{"formula": "ZrAuGa", "sg": "F4̄3m", "xc": "PET-OMat-S (machine-learned potential)", "bulk modulus [GPa]": 120}